Relaxed structures from a DFT study of the Si vacancy at the Frank partial of vacancy type in Si (Fd-3m)

They can include metastable forms and reference structures, such as a clean host or a free molecule. Learned potentials proposed many of the starting structures, and made any amorphous part.

The defect in the dipole's cell (Si615), relaxed in r2SCAN:
615
Lattice="21.269 -20.057 -2.2998 19.0102 20.057 1.6686 0 0 15.3992" pbc="T T T"
Si 34.022 -6.027 -0.568
Si 34.016 -3.63 -0.577
Si 29.571 -3.104 -0.595
Si 36.259 -2.784 -0.596
Si 36.253 -0.39 -0.604
Si 31.836 -7.007 -0.524
Si 23 -13.381 -0.36
Si 23.03 -11.028 -0.369
Si 29.711 -10.578 -0.445
Si 25.257 -10.153 -0.4
Si 25.29 -7.793 -0.409
Si 20.725 -7.312 -0.368
Si 27.476 -6.783 -0.446
Si 20.708 -5.011 -0.371
Si 27.509 -4.406 -0.445
Si 16.341 -4.17 -0.353
Si 22.905 -4.248 -0.387
Si 22.665 -1.984 -0.354
Si 18.606 -1.138 -0.384
Si 24.741 -1.125 -0.364
Si 18.439 -17.276 -0.322
Si 20.713 -16.524 -0.336
Si 20.744 -14.173 -0.335
Si 16.184 -13.324 -0.293
Si 16.196 -10.964 -0.29
Si 18.477 -10.348 -0.33
Si 18.488 -8.032 -0.342
Si 14.017 -6.884 -0.295
Si 14.035 -4.548 -0.335
Si 24.653 1.136 -0.253
Si 11.759 -9.726 -0.188
Si 11.729 -7.335 -0.161
Si 7.361 -6.061 -0.079
Si 7.393 -3.64 -0.04
Si 9.662 -2.888 -0.048
Si 0.568 0.391 0.033
Si 2.818 -0.384 0.05
Si 7.314 0.441 0.132
Si 26.889 1.113 0.101
Si 9.55 -0.346 0.239
Si 30.506 0.435 1.203
Si 32.859 -2.839 1.347
Si 13.181 -1.367 1.267
Si 32.796 -0.401 1.288
Si 39.693 -0.38 1.317
Si 37.442 0.396 1.303
Si 30.685 -6.252 1.405
Si 30.657 -3.792 1.391
Si 26.165 -1.353 1.432
Si 15.46 -1.136 1.42
Si 30.621 2.938 1.399
Si 32.892 3.662 1.389
Si 32.921 6.075 1.423
Si 26.372 -13.247 1.536
Si 26.398 -10.868 1.521
Si 28.574 -9.857 1.485
Si 21.91 -7.964 1.549
Si 28.602 -7.463 1.478
Si 24.139 -7.1 1.518
Si 24.155 -4.759 1.515
Si 26.334 -3.711 1.454
Si 15.437 1.129 1.52
Si 28.558 7.335 1.5
Si 28.522 9.725 1.525
Si 21.865 -17.287 1.585
Si 24.123 -16.487 1.573
Si 17.323 -14.12 1.624
Si 24.145 -14.122 1.562
Si 19.601 -13.417 1.594
Si 19.63 -11.076 1.59
Si 21.885 -10.301 1.559
Si 15.115 -10.091 1.643
Si 15.11 -7.747 1.625
Si 17.4 -7.24 1.587
Si 17.421 -4.942 1.572
Si 19.641 -4.227 1.562
Si 12.966 -3.655 1.589
Si 19.622 -1.922 1.553
Si 21.771 -1.155 1.601
Si 17.547 1.948 1.595
Si 26.287 6.83 1.632
Si 24.09 10.961 1.624
Si 24.099 13.327 1.631
Si 12.844 -10.642 1.721
Si 21.737 1.144 1.686
Si 17.366 4.227 1.672
Si 23.981 4.154 1.657
Si 12.776 4.429 1.735
Si 26.299 4.474 1.696
Si 19.569 4.999 1.664
Si 19.555 7.306 1.674
Si 14.994 7.812 1.713
Si 21.796 8.028 1.655
Si 15.022 10.173 1.72
Si 21.806 10.348 1.653
Si 17.252 11.043 1.69
Si 17.279 13.396 1.692
Si 19.536 14.183 1.67
Si 19.562 16.534 1.68
Si 21.837 17.287 1.669
Si 8.416 -7.007 1.829
Si 10.659 -6.374 1.789
Si 10.663 -3.953 1.835
Si 23.897 1.88 1.763
Si 12.802 6.809 1.754
Si 10.554 10.633 1.783
Si 3.979 -3.559 1.917
Si 6.249 -2.806 1.903
Si 3.998 2.801 1.948
Si 10.694 3.153 1.931
Si 6.233 3.665 1.936
Si 6.243 6.062 1.909
Si 8.419 7.07 1.878
Si 6.196 -0.39 2.031
Si 3.958 0.406 1.986
Si 10.567 0.684 2.221
Si 12.609 -0.116 3.134
Si 36.267 -2.783 3.242
Si 36.29 -0.389 3.208
Si 29.394 -0.335 3.178
Si 34.045 0.415 3.174
Si 31.845 -7.022 3.303
Si 34.027 -6.03 3.272
Si 34.027 -3.633 3.255
Si 29.456 -2.977 3.3
Si 34.03 2.828 3.3
Si 36.303 3.572 3.279
Si 29.712 -10.579 3.401
Si 25.255 -10.144 3.447
Si 25.282 -7.781 3.441
Si 27.452 -6.743 3.394
Si 27.456 -4.349 3.395
Si 16.459 -1.9 3.364
Si 14.227 1.587 3.439
Si 29.677 3.999 3.373
Si 29.643 6.405 3.405
Si 31.883 7.03 3.365
Si 18.442 -17.275 3.527
Si 20.716 -16.523 3.512
Si 20.745 -14.171 3.514
Si 23 -13.378 3.489
Si 23.03 -11.025 3.48
Si 18.492 -10.329 3.521
Si 18.512 -8.009 3.507
Si 20.754 -7.28 3.481
Si 20.758 -4.97 3.477
Si 14.037 -4.547 3.515
Si 16.343 -4.168 3.496
Si 22.969 -4.191 3.456
Si 22.895 -1.904 3.478
Si 18.604 -1.137 3.462
Si 25.059 -1.104 3.481
Si 18.558 1.162 3.522
Si 25.196 7.734 3.548
Si 25.184 10.087 3.537
Si 27.451 10.659 3.468
Si 16.198 -13.311 3.559
Si 16.21 -10.949 3.56
Si 14.021 -6.88 3.556
Si 25.153 1.139 3.599
Si 20.706 1.925 3.586
Si 27.42 3.534 3.606
Si 13.977 3.873 3.634
Si 20.671 4.232 3.58
Si 16.168 4.822 3.607
Si 22.894 4.94 3.571
Si 16.162 7.15 3.628
Si 22.902 7.24 3.571
Si 18.391 7.993 3.603
Si 18.406 10.326 3.608
Si 13.879 10.897 3.65
Si 20.662 11.092 3.582
Si 13.9 13.276 3.646
Si 20.685 13.432 3.588
Si 16.131 14.14 3.62
Si 22.963 14.132 3.564
Si 16.147 16.504 3.619
Si 18.408 17.299 3.607
Si 11.765 -9.716 3.663
Si 11.732 -7.328 3.69
Si 11.665 7.508 3.691
Si 11.697 9.901 3.692
Si 7.362 -6.061 3.77
Si 7.393 -3.641 3.81
Si 9.662 -2.888 3.802
Si 9.548 3.901 3.849
Si 9.56 6.335 3.8
Si 2.818 -0.384 3.899
Si 0.569 0.391 3.879
Si 27.528 1.159 3.901
Si 7.368 2.879 3.864
Si 7.312 0.441 3.981
Si 9.548 -0.347 4.088
Si 30.767 0.408 5.036
Si 13.181 -1.367 5.114
Si 32.978 -0.416 5.095
Si 37.443 0.397 5.145
Si 30.7 -6.269 5.217
Si 30.687 -3.822 5.169
Si 32.891 -2.849 5.177
Si 39.694 -0.38 5.163
Si 32.911 3.674 5.25
Si 28.571 -9.848 5.323
Si 28.599 -7.449 5.308
Si 15.459 -1.136 5.266
Si 30.651 2.931 5.275
Si 32.936 6.088 5.276
Si 21.865 -17.287 5.435
Si 24.123 -16.486 5.422
Si 24.145 -14.121 5.411
Si 19.603 -13.419 5.445
Si 26.372 -13.245 5.384
Si 19.628 -11.08 5.441
Si 26.397 -10.865 5.367
Si 21.881 -10.311 5.411
Si 21.9 -7.978 5.405
Si 17.406 -7.234 5.434
Si 24.124 -7.131 5.38
Si 17.432 -4.936 5.417
Si 24.123 -4.806 5.391
Si 19.655 -4.218 5.403
Si 26.306 -3.861 5.384
Si 12.966 -3.654 5.438
Si 19.672 -1.912 5.367
Si 21.835 -1.149 5.402
Si 15.436 1.129 5.368
Si 17.546 1.948 5.436
Si 28.57 7.349 5.352
Si 28.529 9.736 5.378
Si 17.327 -14.12 5.476
Si 15.116 -10.09 5.493
Si 15.115 -7.745 5.474
Si 26.118 -1.572 5.514
Si 21.833 1.149 5.459
Si 24.019 1.886 5.5
Si 17.368 4.228 5.518
Si 23.991 4.162 5.484
Si 26.3 4.503 5.496
Si 19.572 5 5.506
Si 26.295 6.853 5.458
Si 19.556 7.307 5.52
Si 21.798 8.027 5.496
Si 21.808 10.347 5.498
Si 17.252 11.044 5.537
Si 24.091 10.96 5.468
Si 24.1 13.326 5.478
Si 17.279 13.396 5.539
Si 19.536 14.184 5.517
Si 19.562 16.535 5.527
Si 21.837 17.286 5.517
Si 12.843 -10.644 5.571
Si 10.659 -6.372 5.64
Si 12.775 4.43 5.583
Si 12.801 6.81 5.601
Si 14.993 7.814 5.56
Si 15.022 10.174 5.567
Si 10.558 10.624 5.621
Si 8.416 -7.004 5.679
Si 10.662 -3.952 5.685
Si 8.419 7.069 5.726
Si 3.979 -3.561 5.766
Si 6.248 -2.806 5.752
Si 3.959 0.406 5.836
Si 3.998 2.801 5.798
Si 10.693 3.152 5.78
Si 6.232 3.665 5.786
Si 6.243 6.062 5.758
Si 6.197 -0.39 5.881
Si 27.716 0.107 6.021
Si 10.563 0.683 6.069
Si 29.756 -0.666 6.894
Si 12.604 -0.116 6.979
Si 34.091 0.411 7.04
Si 31.846 -7.021 7.142
Si 34.031 -6.036 7.12
Si 34.035 -3.642 7.101
Si 29.602 -3.128 7.132
Si 36.275 -2.785 7.091
Si 36.322 -0.391 7.07
Si 36.312 3.572 7.132
Si 29.709 -10.574 7.243
Si 16.481 -1.896 7.197
Si 34.045 2.826 7.154
Si 29.636 3.98 7.225
Si 31.877 7.025 7.216
Si 23.002 -13.381 7.34
Si 23.031 -11.028 7.331
Si 25.259 -10.152 7.301
Si 25.292 -7.793 7.297
Si 20.737 -7.295 7.334
Si 27.481 -6.783 7.263
Si 20.729 -4.989 7.332
Si 27.516 -4.407 7.281
Si 16.349 -4.165 7.34
Si 22.928 -4.212 7.322
Si 18.632 -1.136 7.281
Si 18.604 1.165 7.335
Si 14.219 1.588 7.282
Si 29.633 6.395 7.259
Si 27.451 10.663 7.319
Si 18.446 -17.275 7.381
Si 20.719 -16.523 7.364
Si 20.747 -14.172 7.365
Si 16.19 -13.321 7.409
Si 16.202 -10.959 7.41
Si 18.484 -10.34 7.371
Si 18.499 -8.021 7.358
Si 14.022 -6.879 7.404
Si 14.041 -4.544 7.362
Si 22.769 -1.931 7.369
Si 24.874 -1.102 7.414
Si 20.763 1.926 7.376
Si 20.675 4.232 7.419
Si 22.895 4.941 7.408
Si 22.906 7.242 7.411
Si 25.197 7.74 7.389
Si 18.391 7.994 7.449
Si 25.183 10.091 7.383
Si 20.662 11.094 7.427
Si 20.684 13.433 7.435
Si 22.964 14.129 7.413
Si 11.763 -9.717 7.513
Si 11.733 -7.328 7.539
Si 24.851 1.163 7.54
Si 27.336 3.665 7.462
Si 13.977 3.875 7.481
Si 16.169 4.824 7.452
Si 16.162 7.151 7.475
Si 11.666 7.507 7.54
Si 11.698 9.9 7.537
Si 18.406 10.327 7.455
Si 13.88 10.896 7.498
Si 13.902 13.274 7.491
Si 16.132 14.14 7.468
Si 16.149 16.504 7.464
Si 18.41 17.299 7.455
Si 7.36 -6.06 7.62
Si 9.561 6.334 7.649
Si 7.391 -3.64 7.66
Si 9.661 -2.888 7.652
Si 2.817 -0.385 7.748
Si 0.568 0.392 7.729
Si 7.368 2.879 7.714
Si 9.55 3.9 7.699
Si 7.312 0.44 7.833
Si 27.115 1.389 7.835
Si 9.55 -0.346 7.941
Si 32.978 -0.421 8.941
Si 30.75 0.367 8.855
Si 32.916 -2.859 9.033
Si 13.189 -1.366 8.956
Si 39.703 -0.381 9.02
Si 37.459 0.397 9.007
Si 30.72 -6.311 9.085
Si 30.739 -3.885 9.053
Si 15.469 -1.136 9.099
Si 30.629 2.905 9.107
Si 32.896 3.657 9.093
Si 32.927 6.075 9.124
Si 26.372 -13.252 9.235
Si 26.399 -10.876 9.22
Si 28.578 -9.872 9.182
Si 28.615 -7.484 9.174
Si 24.121 -7.138 9.228
Si 24.117 -4.812 9.237
Si 26.304 -3.86 9.219
Si 19.603 -1.922 9.233
Si 15.448 1.13 9.195
Si 17.56 1.949 9.25
Si 28.559 7.347 9.204
Si 28.526 9.735 9.228
Si 21.864 -17.289 9.287
Si 24.123 -16.489 9.273
Si 17.321 -14.125 9.326
Si 24.145 -14.125 9.262
Si 19.598 -13.423 9.295
Si 19.624 -11.085 9.291
Si 21.878 -10.316 9.26
Si 15.107 -10.1 9.343
Si 21.895 -7.984 9.254
Si 15.104 -7.755 9.324
Si 17.393 -7.245 9.285
Si 17.414 -4.946 9.269
Si 19.63 -4.228 9.257
Si 12.967 -3.654 9.286
Si 21.743 -1.15 9.282
Si 23.952 4.189 9.35
Si 19.57 4.999 9.348
Si 26.271 6.893 9.329
Si 21.796 8.032 9.337
Si 21.805 10.35 9.345
Si 24.091 10.956 9.32
Si 24.099 13.323 9.33
Si 12.834 -10.655 9.42
Si 26.073 -1.572 9.352
Si 21.693 1.149 9.351
Si 23.828 1.921 9.432
Si 17.368 4.226 9.361
Si 12.779 4.429 9.433
Si 26.258 4.562 9.376
Si 19.556 7.307 9.364
Si 14.996 7.812 9.411
Si 15.023 10.172 9.416
Si 17.254 11.042 9.387
Si 17.279 13.395 9.388
Si 19.537 14.182 9.367
Si 19.563 16.534 9.376
Si 21.838 17.285 9.367
Si 8.415 -7.005 9.529
Si 10.659 -6.374 9.489
Si 10.663 -3.952 9.534
Si 12.803 6.809 9.451
Si 10.558 10.624 9.464
Si 3.977 -3.561 9.617
Si 6.247 -2.806 9.603
Si 3.997 2.801 9.647
Si 10.697 3.152 9.63
Si 6.232 3.665 9.634
Si 6.242 6.063 9.606
Si 8.417 7.072 9.571
Si 6.192 -0.39 9.732
Si 3.952 0.406 9.688
Si 27.678 0.118 9.787
Si 10.577 0.682 9.922
Si 29.717 -0.668 10.706
Si 12.627 -0.113 10.828
Si 36.282 -2.786 10.945
Si 36.316 -0.392 10.922
Si 34.083 0.407 10.891
Si 31.859 -7.04 11.009
Si 34.037 -6.039 10.974
Si 34.049 -3.645 10.959
Si 29.586 -3.132 10.963
Si 34.034 2.821 11.001
Si 36.304 3.568 10.98
Si 29.716 -10.587 11.101
Si 25.257 -10.158 11.149
Si 25.288 -7.8 11.144
Si 27.478 -6.79 11.107
Si 27.504 -4.414 11.119
Si 16.439 -1.904 11.054
Si 18.577 -1.136 11.143
Si 14.25 1.588 11.129
Si 29.62 3.958 11.068
Si 29.623 6.379 11.104
Si 31.866 7.013 11.064
Si 18.438 -17.278 11.231
Si 20.713 -16.526 11.214
Si 20.743 -14.175 11.215
Si 22.999 -13.385 11.189
Si 23.029 -11.033 11.18
Si 18.477 -10.346 11.22
Si 18.491 -8.028 11.207
Si 20.729 -7.304 11.182
Si 20.718 -4.998 11.179
Si 14.029 -4.553 11.213
Si 16.333 -4.174 11.192
Si 22.916 -4.222 11.166
Si 22.733 -1.944 11.211
Si 24.834 -1.116 11.247
Si 18.513 1.163 11.199
Si 20.646 1.937 11.249
Si 25.179 10.093 11.246
Si 27.447 10.662 11.17
Si 16.182 -13.328 11.258
Si 16.196 -10.966 11.26
Si 14.013 -6.889 11.254
Si 27.317 3.656 11.309
Si 13.982 3.872 11.331
Si 20.651 4.242 11.277
Si 16.174 4.819 11.303
Si 22.866 4.973 11.264
Si 16.165 7.148 11.326
Si 22.887 7.265 11.267
Si 25.183 7.743 11.267
Si 18.395 7.989 11.3
Si 18.406 10.324 11.307
Si 13.881 10.894 11.348
Si 20.663 11.088 11.281
Si 13.904 13.271 11.342
Si 20.683 13.429 11.288
Si 16.134 14.138 11.318
Si 22.963 14.128 11.264
Si 16.152 16.502 11.315
Si 18.412 17.298 11.305
Si 11.754 -9.729 11.362
Si 11.725 -7.338 11.389
Si 24.81 1.149 11.376
Si 11.665 7.508 11.387
Si 11.697 9.902 11.385
Si 7.361 -6.06 11.47
Si 7.393 -3.64 11.51
Si 9.663 -2.888 11.502
Si 9.55 3.902 11.546
Si 9.56 6.337 11.495
Si 2.812 -0.385 11.605
Si 0.56 0.39 11.591
Si 27.076 1.376 11.635
Si 7.369 2.88 11.562
Si 7.315 0.441 11.679
Si 9.552 -0.346 11.788
Si 30.717 0.369 12.689
Si 13.185 -1.364 12.816
Si 32.947 -0.418 12.786
Si 30.714 -6.298 12.933
Si 30.728 -3.866 12.896
Si 32.907 -2.854 12.877
Si 39.679 -0.38 12.881
Si 37.421 0.394 12.876
Si 32.883 3.65 12.94
Si 28.578 -9.869 13.031
Si 28.614 -7.479 13.022
Si 15.464 -1.137 12.97
Si 30.616 2.893 12.952
Si 32.917 6.065 12.972
Si 28.546 7.331 13.05
Si 21.864 -17.288 13.135
Si 24.123 -16.488 13.123
Si 24.145 -14.124 13.112
Si 19.595 -13.427 13.144
Si 26.372 -13.251 13.085
Si 19.621 -11.089 13.14
Si 26.399 -10.874 13.07
Si 21.874 -10.321 13.109
Si 21.889 -7.991 13.102
Si 17.386 -7.253 13.135
Si 24.115 -7.148 13.073
Si 17.405 -4.954 13.118
Si 24.106 -4.826 13.079
Si 19.622 -4.235 13.106
Si 26.29 -3.881 13.057
Si 12.966 -3.653 13.137
Si 19.575 -1.929 13.077
Si 21.71 -1.155 13.119
Si 15.441 1.129 13.072
Si 17.55 1.948 13.145
Si 28.517 9.723 13.076
Si 17.317 -14.128 13.174
Si 15.097 -10.112 13.192
Si 15.096 -7.765 13.174
Si 26.022 -1.603 13.169
Si 21.629 1.143 13.183
Si 23.741 1.95 13.217
Si 17.365 4.227 13.222
Si 23.94 4.206 13.188
Si 19.567 5 13.214
Si 26.268 6.845 13.195
Si 19.554 7.307 13.224
Si 21.795 8.029 13.207
Si 21.805 10.348 13.204
Si 17.252 11.042 13.239
Si 24.089 10.961 13.178
Si 24.098 13.327 13.183
Si 17.276 13.395 13.242
Si 19.535 14.182 13.219
Si 19.558 16.534 13.23
Si 21.834 17.286 13.219
Si 12.822 -10.672 13.268
Si 10.658 -6.375 13.339
Si 12.778 4.43 13.282
Si 26.258 4.491 13.263
Si 12.8 6.812 13.302
Si 14.995 7.812 13.261
Si 15.02 10.173 13.269
Si 10.564 10.612 13.324
Si 8.415 -7.007 13.378
Si 10.663 -3.953 13.385
Si 8.421 7.064 13.426
Si 3.978 -3.559 13.467
Si 6.248 -2.805 13.452
Si 3.959 0.405 13.536
Si 3.998 2.8 13.498
Si 10.695 3.155 13.479
Si 6.233 3.664 13.485
Si 6.244 6.06 13.458
Si 6.199 -0.39 13.58
Si 27.617 0.075 13.581
Si 10.568 0.685 13.77
Si 29.651 -0.63 14.546
Si 12.609 -0.116 14.684
Si 33.987 0.404 14.779
Si 36.297 3.564 14.829
Si 16.461 -1.9 14.917
Si 34.022 2.821 14.851
Si 29.575 3.919 14.914
Si 29.591 6.35 14.948
Si 31.844 6.989 14.911
Si 14.226 1.588 14.99
Si 27.448 10.66 15.019
Si 18.561 1.163 15.078
Si 20.709 1.928 15.146
Si 20.665 4.234 15.136
Si 22.886 4.945 15.138
Si 22.899 7.244 15.13
Si 25.193 7.735 15.118
Si 25.181 10.088 15.095
Si 20.66 11.093 15.134
Si 20.683 13.432 15.139
Si 22.962 14.132 15.115
Si 27.294 3.461 15.199
Si 13.977 3.874 15.183
Si 16.168 4.822 15.158
Si 16.162 7.15 15.179
Si 11.665 7.51 15.244
Si 18.39 7.993 15.154
Si 11.696 9.905 15.249
Si 18.405 10.326 15.159
Si 13.879 10.897 15.203
Si 13.899 13.276 15.202
Si 16.13 14.14 15.173
Si 16.145 16.505 15.176
Si 18.406 17.298 15.161
Si 7.369 2.879 15.413
Si 9.55 3.901 15.399
Si 9.561 6.335 15.351
